{"compound": "TaCrMo4C4", "space_group": "P2/m", "method": "PBEsol+DMFT", "largest paramagnetic-state d-shell local moment at long times [Bohr magnetons]": 0.856, "maximum equal-time d-shell moment [Bohr magnetons]": 2.112, "quasiparticle mass renormalization": 1.418}
{"compound": "SiGe", "space_group": "Pnnm", "system": "(010) surface, 11.8 Å film, hydrogen-capped", "method": "PET-OMat-S (machine-learned potential)", "surface energy γ relative to the bulk crystal and gas-phase H2 [J m-2]": 0.169}
{"compound": "CoSe", "system": "Te substituting for Se in a sheet, 1 in 18", "method": "LDA", "remark": "doubtful: it includes the strain energy of another functional's geometry", "substitutional energy [eV]": 0.6}
{"compound": "RaAgSF", "space_group": "P4/nmm", "system": "(100) surface, 6.4 Å film", "method": "GGA-PBEsol", "theoretical E_g^dir [eV]": 1.558}
{"compound": "MgFe3O4", "space_group": "Pm-3m", "method": "mBEEF", "net magnetization [μB per atom]": 1.5}
{"compound": "delafossite PdCoO2", "space_group": "R-3m", "system": "W substituting for Co, 14.3% W", "method": "optB86b-vdW", "DOS near E_F (about ±0.4 eV) [states/eV per atom]": 0.487}
{"compound": "TiNbSe", "space_group": "P4/nmm", "method": "LDA", "formation energy [eV per atom]": -0.8}
{"compound": "Ce2GdMn6Si6", "space_group": "Fmmm", "method": "SevenNet-0 (machine-learned potential)", "bulk elastic modulus [GPa]": 125}
{"compound": "CdBi2", "space_group": "I4122", "system": "Ga substituting for Cd, 1 in 8", "method": "SOGGA", "DOS near E_F (about ±0.4 eV) [states/eV per atom]": 0.210}
{"compound": "IrIn2", "space_group": "Fm-3m", "system": "neutral Ir-on-In antisite, 24-atom cell, Ir-rich", "method": "r²SCAN", "remark": "doubtful", "energy of formation [eV]": 1.3}
{"compound": "post-perovskite MgGeO3 (110) surface", "space_group": "Cmcm", "system": "5.4 Å thick layer", "method": "HSE06", "surface energy γ [J m-2]": 1.2}
{"compound": "BiSbV2O8", "space_group": "I-4", "method": "PET-MAD-S 1.6 (machine-learned potential)", "cell volume per atom [Å3/atom]": 12}